r2SCAN+rVV10 run on tungsten indium aluminum antimonide WIn₃Al₈Sb₁₂ (P1, No. 1), (21̄1) surface finished: surface energy σ = 0.72 J/m2
the study of adsorption in HSE06 (starting from r2SCAN+rVV10's structures) run on herzenbergite (SnS), (100) surface finished: adsorption energy E_ads of H at the HSE06 level = 1.42 eV
r2SCAN run on Ca2Mg7 (R-3m) finished: shear modulus μ = 24 GPa, Young modulus = 58 GPa
r2SCANh run on Cu₂₄NbP₇Se₁₆S₁₆ (Cm, No. 8) finished: calculated band gap including spin-orbit coupling = 1.53 eV, mass per unit volume = 4.95 g/cc, decomposition energy ΔE_d (compound minus competing phases) = 37 meV/atom